{"formula": "AlH₂(acac)* → AlH₂* + acac* on Ru(0001)", "case": "acac: acetylacetonate", "xc": "RPBE//rev-vdW-DF2", "ETS − EIS, with the adsorbed reactant as initial state [eV]": 2.72, "apparent activation barrier, referenced to the gas-phase reactant [eV]": 0.55}
{"formula": "non-crystalline In–Ga–Zn oxide with [In]:[Ga]:[Zn] = 1:1:2", "case": "O atom (neighbours Ga at 1.86 Å (which has 4 O), Zn at 1.91 Å (4 O), In at 2.13 Å (3 O); 3.41 Å from the defect) at an O vacancy (charge 0; the missing O was bonded to 1 In, 1 Ga and 2 Zn; nearest metals In at 1.5 Å, Zn at 2.2 Å, Zn at 2.3 Å, Ga at 2.7 Å and Zn at 3.5 Å)", "xc": "r²SCAN ΔSCF", "remark": "not checked against measurements; a learned potential made the glass", "O 1s XPS binding energy shift vs. the mean over O atoms in the defect-free film [eV]": -0.47}
{"formula": "HfO2", "sg": "Pca21", "case": "F on O's site next to Si on Hf's site, in its lowest form at each charge", "xc": "r2SCAN", "remark": "not checked against measurements", "lowest principal elastic dipole moment at charge +1 and EF = Ev (positive sign: defect expands the lattice) [eV]": -0.6, "intermediate principal double-force moment of the defect (elastic dipole, positive = expansive), charge +1, Fermi level at the top of the valence band [eV]": 9.2, "largest principal elastic dipole component, q = +1, Fermi level referenced to and set at the VBM (positive sign for lattice dilation) [eV]": 9.6}
{"formula": "NH₂-functionalized α-cristobalite SiO₂(101) with 4.9 groups/nm²", "case": "reaction N-H* + Sn(NMe2)4 → N-Sn(NMe2)3* + HNMe2 (first ligand exchange), cell cross-section 1.63 nm² parallel to the surface", "xc": "r²SCAN+rVV10", "remark": "this method missed its lab check on barriers; the surface is metastable, as it has a lower form", "transition-state energy relative to the adsorbed state [eV]": 0.59, "transition-state energy relative to the separated reactants [eV]": -0.29, "ΔE‡_rev (adsorbed products) [eV]": 0.53, "overall kinetic barrier for reaction and desorption (largest cumulative climb between any state and a later one) [eV]": 0.59}
{"formula": "bare cubic TaN(100), distorted", "case": "surface Ta atom (bonded to H and 5 N, and to Si of the adsorbate; 0.4 Å below the adsorbate-free surface's top heavy atom) beside reacted SiH3(NiPr2) (split into C6H16NSi (on N and Ta) and H (on Ta)), coverage 0.65 per nm²", "xc": "PBEsol ΔSCF on r²SCAN+rVV10 geometries", "remark": "its lab check passed, but had no case like this; the thin slab distorts; the surface is metastable, as it has a lower form; the slab is probably too thin, so it may be 0.4 eV off; other products may be lower", "Ta 4f7/2 relative binding energy (substrate line set to zero) [eV]": -0.42}
{"formula": "SiHI(ads) → SiI(ads) + H(ads) on Si-terminated tetragonal WSi₂(112)", "xc": "r²SCAN+rVV10//rev-vdW-DF2", "remark": "the same calculation in rev-vdW-DF2 missed its lab check; the barrier may be too low, as DFT didn't follow the whole path", "ETS − EIS, with the adsorbed reactant as initial state [eV]": 0.65}
{"formula": "the gas-phase reaction SbH2(OiPr) → SbH + iPrOH", "xc": "transition-state theory on ωB97M-V//PBE0-D3(BJ)", "remark": "not checked against measurements; the products need a change of spin", "log10 of the high-pressure-limit rate constant in s⁻¹ at 200 °C": -8.4, "log10 of the high-pressure-limit rate constant in s⁻¹ at 300 °C": -4.6, "log10 of the high-pressure-limit rate constant in s⁻¹ at 400 °C": -1.9}
{"formula": "gas-phase DI channel e⁻ + IrOF₄ → 2e⁻ + IrOF₃⁺ + F", "xc": "ωB97M-V//ωB97X-D3(BJ)", "remark": "not checked against measurements", "0 K thermochemical limit for the reaction [eV]": 13.97}
{"formula": "substitutional N_O defect at the (010) 180° domain wall of Pca2_1 HfO₂", "case": "with the tetragonal pattern reversed and the polar layers in register, which is locally Pbca, at +1% biaxial strain across the polar axis, charge -1, defect at (0.25, 0.75, 0.25) of the non-polar parent's cell, 3-fold O site, one defect per 53 Å² of wall, wall moving with oxygen crossing the cation plane", "xc": "LDA on r²SCAN+rVV10 geometries", "remark": "not checked against measurements; uncorrected for its images' field, which can attract the wall", "Ea for the wall step through the defect, easier direction [eV]": 0.838, "energy barrier for the domain wall to step through the defect in the harder direction [eV]": 0.884, "Ea for domain-wall motion past the defect (overall, easy direction) [eV]": 0.908, "overall energy barrier for the domain wall to pass the defect, harder direction [eV]": 0.940}
{"formula": "gas-phase DEA channel Si(SiH₃)₂ + e⁻ → Si(SiH₃)⁻ + SiH₃", "xc": "CCSD(T)//ωB97X-D3(BJ)", "remark": "not checked against measurements", "0 K thermochemical limit for the reaction [eV]": 0.91}
{"formula": "CH₂CH₂CCCHCHC(a) → CHCH₂CCCHCHC(a) + H(a) on the Ir(211) facet", "xc": "harmonic transition-state theory on rev-vdW-DF2", "remark": "this method missed its lab check on barriers", "lg(k_fwd/s⁻¹) at 200 °C": 10.6, "lg(k_fwd/s⁻¹) at 300 °C": 11.1, "lg(k_fwd/s⁻¹) at 400 °C": 11.4, "lg(k_rev/s⁻¹) at 300 °C, site-normalised, unit coverages": 7.2}
{"formula": "amorphous Si₃N₄ with 4.3×10¹⁴ cm⁻² NH₂ and 4.3×10¹⁴ cm⁻² NH", "case": "reaction N-H* + Ru(tmm)(CO)3 → N-Ru(CO)3(tmm·H)* (Ru(tmm)(CO)3 = tricarbonyl(trimethylenemethane)ruthenium) at a full inhibitor layer of methanesulfonic acid (bound by MeSO3H + NH2* → CH3SO3* + NH3; 3.4 per nm²), 1.16 nm² periodic slab, gas held at 10 Pa", "xc": "transition-state theory on r²SCAN+rVV10", "remark": "not checked against measurements; a higher saddle may lie on the way; from a constrained structure, not a true saddle; its edge-sharing tetrahedra may be unusually reactive; one patch of a glass that a learned potential made; the slab has a lower form; the true top may be higher; with estimated vibrations", "lg(A/s⁻¹) for the forward reaction of the adsorbed reactant, T = 250 °C": 13.2, "log10 of the rate constant from the adsorbed state in s⁻¹ at 250 °C": -13.8}
{"formula": "bare Cu(111) slab", "case": "one impact of a neutral 5 eV Cl atom, arriving at 90° to the surface plane, directed at a point 0.1 Å from the highest copper atom, line of approach 0.10 Å from top Cu and 1.36 Å from Cu 2.1 Å down from the top, target at 0 K, depths beneath the host's outermost atom, negative toward the vacuum", "xc": "r²SCAN molecular dynamics", "remark": "one trajectory, not a mean", "depth of the projectile at t = 1.3 fs [Å]": -3.27, "depth of the projectile at t = 11.5 fs [Å]": -2.64, "depth of the projectile at t = 21.1 fs [Å]": -2.01, "depth of the projectile at t = 30.8 fs [Å]": -1.52, "depth of the projectile at t = 41.4 fs [Å]": -1.61, "depth of the projectile at t = 67.6 fs [Å]": -2.24}
{"formula": "bimolecular gas-phase insertion step SiH₂ + Ta(CH₃)₃Cl₂ → Ta(SiH₂Cl)(CH₃)₃Cl", "xc": "ωB97X-D3(BJ)", "remark": "the bond is only partly broken in the product", "change in entropy from reactants to products at 298 K and 1 bar [J/(mol K)]": -167.8, "ΔZPE_rxn [kJ/mol]": 18.1}
{"formula": "180° DW on (213̄0) in wurtzite-type Al₀.₇₀₄Sc₀.₂₉₆N", "case": "IDB* wall with one kink per 2.5 unit cells, moving by kink propagation, one random alloy configuration with 216 sites", "xc": "r²SCAN on r²SCAN+rVV10 geometries", "remark": "not checked against measurements", "wall energy [mJ/m²]": 224}
{"formula": "a free-standing (001) film of 6 cation layers cut from polar orthorhombic (Pca21) ZrO2", "case": "polar axis c, with 1 H2O taken up on each face per 27 Å² cell, faces named by its polarization as cut", "xc": "r²SCAN+rVV10", "remark": "not checked against measurements; the film left that phase as it relaxed, and what it became depends on the search", "mean d(M–O_2c) at the P⁺ surface [Å]": 1.99, "average Bader charge of O_2c on the P+ surface [e]": -1.24, "mean d(M–O_3c) at the P⁺ surface [Å]": 2.15, "average Bader charge of O_3c on the P+ surface [e]": -1.35, "average M–(μ_2-OH) bond length at the P+ surface [Å]": 2.20, "average Bader charge of OH coordinated to 2 cations on the positively polarized surface [e]": -0.68}